DFT results

With mBJ, we obtain for geikielite (MgTiO3) (R-3) (remark: doubtful) a hole mass (harmonic mean over directions) of 3.064 m_e.
With GGA-PBE, we obtain for Pb3ZrTi2O9 (P-3m1) a hole mass (harmonic mean over directions) of 0.516 m_e, a shear modulus (Hill average) of 74.08 GPa, a Young's modulus (Hill average) of 183.7 GPa, an elastic constant C11 of 236.6 GPa and an elastic constant C12 of 77.86 GPa.
Calculations on TaYBr2Cl6 (P1, no. 1) (uniaxial strain ε = +1% along [001]) with LDA (remark: doubtful) yield a hole mass (harmonic mean over directions) of 2.250 m_e.
Calculations on K5AuPBi (P6_3mc, no. 186) with LDA (remark: doubtful) yield a hole mass (harmonic mean over directions) of 1.803 m_e.